DFT results

1. Cs3Mg3Br7Cl2 (space group C2/m): revTPSS (remark: doubtful: it includes the strain energy of another functional's geometry) formation energy referenced to the R-3m phases of CsMgCl3 and CsMgBr3 1.647 meV/atom